Simulation summary

According to HSE06 on r²SCAN geometries, a Ga atom (with a share of the trapped electrons; neighbours O at 1.93, 2.02, 2.04 and 2.09 Å; nearest metal In at 2.76 Å; 3.01 Å from the defect) at interstitial H (charge -1; as a hydroxyl; nearest metals Zn at 2.3 Å, Zn at 2.5 Å, In at 2.6 Å, In at 2.6 Å and Ga at 3.0 Å) in InGaZnO4 (amorphous, quench rate = 3 K/ps) (remark: such values missed their lab check; a learned potential made the glass; it may ionize in a larger cell; metals trap two of the electrons, and in HSE06 such forms are almost never as stable as charge +1) has a quadrupole interaction constant C_Q of the ⁷¹Ga nucleus of -15.3 MHz and an electric-field-gradient (EFG) asymmetry η of 0.68.